Formula & Space group & Method & Result \\
\hline
CsAlSi & P-6m2 & AM05 & C33 52.24 GPa; C44 11.95 GPa; Poisson's ratio ν$_{H}$ in the Hill approximation 0.228; polycrystalline longitudinal sound velocity 4.322 km/s; transverse acoustic velocity v$_{T}$ in polycrystalline form 2.566 km/s; θ$_{D}$ from elastic constants 266.1 K \\
Sc2AlN3 & P-3m1 & DFT (PBEsol) & C33 482.8 GPa; C44 146.5 GPa; Poisson's ratio ν$_{H}$ in the Hill approximation 0.217; polycrystalline longitudinal sound velocity 10.05 km/s; transverse acoustic velocity v$_{T}$ in polycrystalline form 6.042 km/s; θ$_{D}$ from elastic constants 916.4 K \\
Rb$_{2}$NaAuO & P4/mmm & SOGGA11 & C33 30.82 GPa; C44 7.51 GPa; Poisson's ratio ν$_{H}$ in the Hill approximation 0.213; polycrystalline longitudinal sound velocity 2.314 km/s; transverse acoustic velocity v$_{T}$ in polycrystalline form 1.397 km/s; θ$_{D}$ from elastic constants 134.7 K \\
Mg$_{3}$Au$_{2}$Ag & P4/mmm & DFT (PBEsol) & C33 103.0 GPa; C44 58.13 GPa; direction-averaged Drude plasma frequency 8.000 eV; Drude ħω_p (ab-plane component) 8.113 eV; bare c-axis plasma frequency ω$_{p}$,c 7.769 eV; direction-averaged ρλ 9.772 10⁻¹⁶ Ω m² \\
KGaO2 & P63/mmc & DFT (PBEsol) & C33 237.9 GPa; C44 49.79 GPa; Poisson's ratio ν$_{H}$ in the Hill approximation 0.280; polycrystalline longitudinal sound velocity 6.407 km/s; transverse acoustic velocity v$_{T}$ in polycrystalline form 3.540 km/s; θ$_{D}$ from elastic constants 512.7 K \\
Zr$_{2}$GeN & P6$_{3}$/mmc & DFT (PBEsol) & C33 269.0 GPa; C44 122.1 GPa; Poisson's ratio ν$_{H}$ in the Hill approximation 0.285; polycrystalline longitudinal sound velocity 6.243 km/s; transverse acoustic velocity v$_{T}$ in polycrystalline form 3.423 km/s; θ$_{D}$ from elastic constants 455.9 K \\
B$_{4}$N$_{2}$PAs & P3m1 & DFT (PBEsol) & C33 618.0 GPa; C44 144.4 GPa; Poisson's ratio ν$_{H}$ in the Hill approximation 0.209; Vickers hardness (empirical model) 22.26 GPa; polycrystalline longitudinal sound velocity 9.977 km/s; transverse acoustic velocity v$_{T}$ in polycrystalline form 6.050 km/s \\
CaBi$_{2}$TiO$_{6}$ & R3 & DFT (PBEsol) & C33 102.7 GPa; C44 36.74 GPa; Poisson's ratio ν$_{H}$ in the Hill approximation 0.334; polycrystalline longitudinal sound velocity 4.386 km/s; transverse acoustic velocity v$_{T}$ in polycrystalline form 2.190 km/s; θ$_{D}$ from elastic constants 304.8 K \\
BaSrCa$_{2}$O$_{2}$S$_{2}$ & P3m1 & DFT (PBEsol) & C33 78.42 GPa; C44 24.63 GPa; Poisson's ratio ν$_{H}$ in the Hill approximation 0.330; polycrystalline longitudinal sound velocity 4.878 km/s; transverse acoustic velocity v$_{T}$ in polycrystalline form 2.457 km/s; θ$_{D}$ from elastic constants 284.9 K \\
MgScZr & P4/nmm & DFT (PBEsol) & C33 85.57 GPa; C44 50.59 GPa; direction-averaged Drude plasma frequency 3.352 eV; Drude ħω_p (ab-plane component) 3.822 eV; bare c-axis plasma frequency ω$_{p}$,c 2.117 eV; direction-averaged ρλ 17.82 10⁻¹⁶ Ω m² \\
SnGeBi2Te5 & R3m & rVV10 & C33 40.38 GPa; C44 9.71 GPa; Poisson's ratio ν$_{H}$ in the Hill approximation 0.314 \\
Sn$_{4}$S$_{5}$Te$_{3}$ & P3m1 & r²SCAN+D3(BJ) & C33 28.84 GPa; C44 8.21 GPa; Poisson's ratio ν$_{H}$ in the Hill approximation 0.283 \\
GeSi$_{5}$C$_{5}$Sn & P3m1 & DFT (PBEsol) & C33 370.7 GPa; C44 42.49 GPa; Poisson's ratio ν$_{H}$ in the Hill approximation 0.301; Vickers hardness (empirical model) 11.37 GPa; polycrystalline longitudinal sound velocity 7.814 km/s; transverse acoustic velocity v$_{T}$ in polycrystalline form 4.169 km/s \\
BaMgAl & I4/mmm & HSE06 hybrid DFT & C33 31.37 GPa; C44 13.13 GPa; Poisson's ratio ν$_{H}$ in the Hill approximation 0.245; polycrystalline longitudinal sound velocity 3.750 km/s; transverse acoustic velocity v$_{T}$ in polycrystalline form 2.180 km/s; θ$_{D}$ from elastic constants 226.5 K \\
In$_{4}$SnS$_{3}$ & I4/mmm & DFT (PBEsol) & C33 135.0 GPa; C44 19.98 GPa; Poisson's ratio ν$_{H}$ in the Hill approximation 0.307; polycrystalline longitudinal sound velocity 4.068 km/s; transverse acoustic velocity v$_{T}$ in polycrystalline form 2.147 km/s; θ$_{D}$ from elastic constants 251.3 K \\
In$_{4}$GaAsSb$_{4}$ & R3m & DFT (PBEsol) & C33 87.76 GPa; C44 20.34 GPa; Poisson's ratio ν$_{H}$ in the Hill approximation 0.290; Vickers hardness (empirical model) 3.407 GPa; polycrystalline longitudinal sound velocity 3.676 km/s; transverse acoustic velocity v$_{T}$ in polycrystalline form 2.000 km/s \\